Compound	Symmetry	Case	Theory	Remark	E_vac − E_CBM [eV]
AgP2VS6	-	Sb_P center in a sheet, site fraction 1/4	r2SCAN meta-GGA	not the ground state; doubtful	5.67
palladium copper bromide PdCuBr6	#12	two-dimensional (2D) nanosheet, number of layers: 2	HSE12	-	5.67
(11-20) Zr2N2Te surface	#194	t_film = 7.3 Å	HSE06 hybrid DFT	-	4.30
(100) ordered In0.4Ga0.6P surface	#119	t_film = 7.9 Å	vdW-DF3-opt2	-	4.23